Computed values

Q: What does PET-OMat-S (machine-learned potential) give for the tantalum vanadium oxide TaVO5 (P21/m) (-1.5% equibiaxial strain in (010))?
A: The energy difference ΔE with respect to the unstrained lattice is 4.644 meV atom⁻¹ and the mean biaxial stress (tension positive) is -3.862 GPa.

Task: estimate the GGA-PBEsol result for the osmium ruthenium antimonide OsRu3Sb8 (C2/m).
Answer: arithmetic mean of the Voigt and Reuss shear moduli 87.05 GPa, E_Hill 214.6 GPa, Poisson's ratio νH in the Hill approximation 0.233, longitudinal wave speed cL in a polycrystal 5.093 km/s, shear sound speed (polycrystalline) 3.006 km/s and Debye temperature derived from elastic moduli 359.0 K